Computed values

Compound, System, Method, Remark, Result
atomic H adsorbate/Mo(321) system, -, RPBE//rev-vdW-DF2, the same calculation in rev-vdW-DF2 missed its lab check, formation energy (against H2(g)) -0.69 eV
ethylenediamine-assisted hydrolysis of the Ge–Si bond in GeH2(SiH3)-SiH3 (SiGe cluster model) in aqueous solution, "3 further explicit waters, etchant at 1 mol/L, direct path with no adduct", LC-ωPBE-D3(BJ)/SMD//B3LYP-D4, "this method missed its lab check; no saddle was found, so a constrained structure stands in for it", "Gibbs energy of the first transition state relative to the separated reactants (Ge-O forms and Ge-Si breaks, 25 °C) 151.1 kJ/mol"
reaction MoI4* + SiCl3* → MoI3* + SiCl3I* on Si-terminated hexagonal MoSi2(10-11), -, optB88-vdW//rev-vdW-DF2, "the same calculation in rev-vdW-DF2 missed its lab check; the surface itself rearranges; close to its periodic image, so may depend on the cell's size; only an estimate, as no saddle converged; further bonds break past the saddle", activation barrier from the separately adsorbed reactants 0.60 eV
methylated amorphous SiO2 with 2.8 Si-CH3/nm² and 1.4 OH/nm² (model of SiOCH), "reaction C-H* + RuO4 → C-(RuO4·H)* at a full inhibitor layer of 1,3-dimethylimidazol-2-ylidene (bound by IMe + H* → C5H9N2*; 0.7 per nm²), 1.45 nm² cell", r2SCAN+rVV10, an unconfirmed saddle; one patch of a glass that a learned potential made; the slab may have a lower form, Bader charge of the reacting C atom at the transition state -0.79 e; Bader charge of the reacting H atom at the transition state 0.42 e